Calculated properties

At the RPBE on rescaled rev-vdW-DF2 geometries level, a substitutional Ta atom in the top layer of Ir(100) (remark: the same calculation in rev-vdW-DF2 missed its lab check on pure metals; the real surface reconstructs, unlike this one) shows a substitution energy (Ta taken from solid Ta, Ir returned to solid Ir) of -1.51 eV and a segregation energy (from the like site 3.8 Å deep, negative if this site is favored) of 0.38 eV.
According to RPBE on rescaled rev-vdW-DF2 geometries, N in place of one Si atom in the top plane of the Ni/Si-terminated NiSi(010) surface (axes b < a < c, N relaxes off the site) (remark: the same calculation in rev-vdW-DF2 missed its lab check on pure metals; a host atom moved far off its site; metastable, as a structure with a displaced host atom lies lower) has a substitution energy (N taken from gaseous NH3 minus 3/2 H2, Si returned to solid Si) of 2.18 eV and a segregation energy (from the like site 5.0 Å deep, negative if this site is favored) of -1.83 eV.
At the RPBE on rescaled rev-vdW-DF2 geometries level, P in place of one Ti atom 4.6 Å below the Si/Ti-terminated C54-TiSi2(131) surface (axes a < b < c) (remark: the same calculation in rev-vdW-DF2 missed its lab check on pure metals) shows a substitution energy (P taken from gaseous PH3 minus 3/2 H2, Ti returned to solid Ti) of 3.73 eV.
According to RPBE on rescaled rev-vdW-DF2 geometries, the Ru_Rh defect 3.7 Å below the Rh(100) surface (remark: the same calculation in rev-vdW-DF2 missed its lab check on pure metals) has a substitution energy (Ru taken from solid Ru, Rh returned to solid Rh) of 0.07 eV.
At the rev-vdW-DF2 level, Ga in place of one Ru atom 2.3 Å below the stepped Ru(10-15) surface (remark: this method missed its lab check on pure metals) shows a substitution energy (Ga taken from gaseous GaH3 minus 3/2 H2, Ru returned to solid Ru) of -1.81 eV and a segregation energy (from the like site 3.9 Å deep, negative if this site is favored) of -0.24 eV.
At the r2SCAN+rVV10 on rescaled rev-vdW-DF2 geometries level, the Si-terminated tetragonal MoSi2(112) surface with one Si atom at 4.4 Å depth replaced by Pd (remark: the same calculation in rev-vdW-DF2 missed its lab check on pure metals) shows a substitution energy (Pd taken from solid Pd, Si returned to solid Si) of 2.44 eV.
At the r2SCAN+rVV10 on rescaled rev-vdW-DF2 geometries level, a single S_Mo defect on a site 4.0 Å under the stepped (321) surface of Mo (remark: the same calculation in rev-vdW-DF2 missed its lab check on pure metals) shows a substitution energy (S taken from gaseous H2S minus H2, Mo returned to solid Mo) of 1.54 eV.
According to RPBE on rescaled rev-vdW-DF2 geometries, Sc in place of one Co atom 3.8 Å below the Si-terminated CoSi2(111) surface (Sc relaxes off the site) (remark: the same calculation in rev-vdW-DF2 missed its lab check on pure metals; the thin clean slab is slightly more stable with its upper planes slid; a host atom moved far off its site) has a substitution energy (Sc taken from solid Sc, Co returned to ferromagnetic solid Co) of 1.78 eV.